Calculated properties

According to r2SCAN+rVV10, RbPt2IrSe6 (C2/m) has a density of 7.79 g/cm³, an energy above competing phases of 44 meV/atom, a cohesive energy of 4.24 eV/atom and a states at Fermi level of 0.48 per eV per atom.

According to rev-vdW-DF2, GaS (P-3c1) has a density of 3.72 g/cm³ and an energy above competing phases of 13 meV/atom. In the lab, GaS (P63/mmc) shows a density of 3.86 g/cm³ (298 K).

At the DFT (r2SCAN) level, iridium monosilicide (P213) shows a density of 13.81 g/cm³, an energy above competing phases of 131 meV/atom, a cohesive energy of 6.50 eV/atom and a states at Fermi level of 0.07 per eV per atom. In the lab, IrSi (Pnma) shows a density of 13.065 g/cm³ (X-ray).

According to r2SCAN+D4, Te2SO7 (Pmn21) has a density of 4.76 g/cm³ and an energy above competing phases of 29 meV/atom. As measured, it has a density of 4.61 g/cm³ (calculated from X-ray cell).

At the DFT (r2SCAN) level, In2Ti6N7 (P-3m1) shows a density of 5.93 g/cm³, a cohesive energy of 5.97 eV/atom and a states at Fermi level of 0.32 per eV per atom.

According to DFT (r2SCAN), DyRe4Al8 (I4/mmm) has a density of 9.02 g/cm³, an energy above competing phases of 206 meV/atom and a states at Fermi level of 0.78 per eV per atom.

According to DFT (r2SCAN), NaSr4GdAg6(AsO4)6 (P1) has a density of 5.40 g/cm³, an energy above competing phases of 39 meV/atom and a cohesive energy of 4.51 eV/atom.

At the DFT (r2SCAN) level, Hf2TiN3 (P-3m1) shows a density of 11.30 g/cm³, an energy above competing phases of 43 meV/atom, a cohesive energy of 7.18 eV/atom and a states at Fermi level of 0.33 per eV per atom.

According to DFT (r2SCAN), Na2ZnGeO4 (Pc) has a density of 3.89 g/cm³, an energy above competing phases of -20 meV/atom and a cohesive energy of 4.23 eV/atom.

At the DFT (LDA) level, La2Os3Rh (P63/mmc) shows a density of 14.35 g/cm³, an energy above competing phases of 87 meV/atom and a states at Fermi level of 0.73 per eV per atom.

According to DFT (r2SCAN), Pt9Al (P-1) has a density of 19.60 g/cm³, an energy above competing phases of 29 meV/atom, a cohesive energy of 5.73 eV/atom and a states at Fermi level of 1.22 per eV per atom.

According to DFT (r2SCAN), CrPO4 (Imma) has a density of 3.44 g/cm³, an energy above competing phases of -36 meV/atom and a cohesive energy of 5.47 eV/atom.

At the DFT (r2SCAN) level, AgHgCdTe3 (C2/m) shows a density of 6.78 g/cm³, an energy above competing phases of 89 meV/atom, a cohesive energy of 2.06 eV/atom and a states at Fermi level of 0.45 per eV per atom.

According to DFT (r2SCAN), Bi3(TeO6)(BO3) (P63) has a density of 7.67 g/cm³, an energy above competing phases of -25 meV/atom and a cohesive energy of 4.47 eV/atom.

According to DFT (r2SCAN), FeSiN2 (Cc) has a density of 4.54 g/cm³, an energy above competing phases of 72 meV/atom and a cohesive energy of 5.46 eV/atom.

According to DFT (r2SCAN), LaCu3Ni4O12 (Im-3) has a density of 6.68 g/cm³, an energy above competing phases of -17 meV/atom, a cohesive energy of 4.71 eV/atom and a states at Fermi level of 0.17 per eV per atom.